Formula, System, Functional, Remark, Result
Zn-doped 3C-SiC (F-43m) with 6.25% of the C sites substituted (3.0×10²¹ cm⁻³), "periodic neutral impurities, r2SCAN lattice of the undoped host, spin-orbit coupling neglected", DFT-r2SCAN, not checked against measurements; the valence band edge is ill-defined, calculated mean energy of the minority-spin Zn p level in the gap (above the valence band edge) 1.68 eV; calculated bottom of the minority-spin Zn p level in the gap (above the valence band edge) 1.37 eV; calculated top of the minority-spin Zn p level in the gap (above the valence band edge) 2.12 eV; filling of the minority-spin Zn p level in the gap 50 %; share on Zn of the minority-spin Zn p level in the gap 28 %
α-quartz silicon dioxide, "Tc at the Si position, spin-polarized, total moment 3 μB at charge state 0 and 4 μB at charge state -1", DFT-HSE06, such values missed their lab check, "relaxation energy (charge 0, from the geometry of charge -1) 1.61 eV; Huang Rhys factor (charge 0, from the geometry of charge -1) 67; effective phonon energy (charge 0, along the 0/-1 configuration coordinate) 20 meV; relaxation energy (charge -1, from the geometry of charge 0) 1.56 eV; Huang Rhys factor (charge -1, from the geometry of charge 0) 52; effective phonon energy (charge -1, along the 0/-1 configuration coordinate) 25 meV"
wurtzite AlN with In on 12.5% of the cation sites and La on 12.5% of the cation sites, "stress-free, one quasi-random Al36In6La6N48 cell, lowest unconstrained path found for polarization reversal in 48 formula units", DFT-r2SCAN, not checked against measurements, switching barrier 40.1 meV per formula unit
a-In-Zn-O (cation ratio In:Zn = 5:1), "O atom (bonded to 4 In at 2.08 to 2.37 Å), pristine, quenched model 4", LAK on r2SCAN geometries, such values missed their lab check; a learned potential made the glass, quadrupole coupling C_Q of ¹⁷O 3.05 MHz
the reaction Hf(HCl)CpNCl2* → HfCpNCl2* + HCl* on Hf/N-terminated HfN(100), -, harmonic transition-state theory on optB88-vdW//rev-vdW-DF2, "the same calculation in rev-vdW-DF2 missed its lab check on barriers; an adsorbate's ring lies on the surface, and has nearly left its metal; freeing the products takes more than this barrier; only an estimate, as no saddle converged; a reactant or product has no intact minimum", log10 of the forward rate constant in s⁻¹ (200 °C) 10.4; log10 of the forward rate constant in s⁻¹ (300 °C) 10.7; log10 of the forward rate constant in s⁻¹ (400 °C) 11.0
amorphous In-Ga-Zn-O (In:Ga:Zn = 5:1:6), "Zn atom (bonded to 4 O and 1 H; to 4 O without the defect; 2.23 Å from the defect) at interstitial H (charge -1; as H on metal; nearest metals Zn at 1.7 Å, In at 1.9 Å, Zn at 2.2 Å, Zn at 3.3 Å and In at 3.5 Å)", DFT-r2SCAN, "not checked against measurements; a learned potential made the glass; usually not the lowest form at this charge; without the cell's charged background, about 0.2 eV higher per unit of positive charge; with the core hole its sign may differ", initial-state Zn 1s binding-energy shift (relative to its element's mean in the defect-free film) 0.01 eV; initial-state Zn 1s binding-energy shift (relative to the same atom without the defect) -0.06 eV
a shorted capacitor of polar (Pca21) ZrO2 (111) between Ru(0001) electrodes, "6 cation planes thick, hcp Ru strained to fit the film, abrupt single-domain model, polarization counted from cubic fluorite, with 1/2 O removed for each outermost cation at its top interface, polarized away from the top interface", PBEsol on r2SCAN+rVV10 geometries, not checked against measurements; includes any change in the interface's reconstruction, "energy change from the stoichiometric interface (relative to O2 at 0 K, uncorrected) 3.63 eV per O removed"
Pd in place of one Ni atom in the top plane of the Ni-terminated δ-Ni2Si(100) surface, axes b < a < c, rev-vdW-DF2, this method missed its lab check on pure metals, "segregation energy (from the like site 4.4 Å deep, negative if this site is favored) -0.43 eV"